| crystal | space group | system | theory | result |
|---|---|---|---|---|
| Mn-Ni-Ga compound MnNi5Ga4 | P4/mmm | P = 5 GPa | PBEsol | computed band gap 0.00 eV |
| Cu2AgPTe4 | I-42m | - | WC | elastic constant C44 25.47 GPa; Poisson's ratio (Hill average) 0.364; longitudinal speed of sound in a polycrystal 3.752 km/s; transverse speed of sound in a polycrystal 1.736 km/s; elastic Debye temperature 193.8 K |
| L1₂-ordered AgPt3 | - | under uniaxial strain of +0.75% in the [111] direction | PET-MAD-S 1.6 (machine-learned potential) | energy relative to the unstrained cell 0.490 meV/atom; uniaxial stress, positive in tension 1.269 GPa |
| Gd-Co-Zn compound Gd3Co2Zn | P4/mmm | cell parameters taken from Lu3Co2Zn | PBEsol | mean distance to the nearest neighbour 2.813 Å; mean distance from the Gd site to its first shell of neighbours 3.001 Å |